Calculations on ordered Hf₀.₅Ti₀.₅Zn [#225] with r2SCAN meta-GGA yield a net magnetic moment of 0.00 μB per atom.